r²SCAN predicts that TiTa4W3 (space group Pmmm) has an average QTAIM atomic volume of Ti of 10.9 Å3, an average QTAIM atomic volume of Ta of 16.3 Å3 and an average QTAIM atomic volume of W of 19.8 Å3.